hafnium silicate(010) slab (Cmmm), film thickness 13.0 Å by PBEsol → E_vac − E_CBM 5.62 eV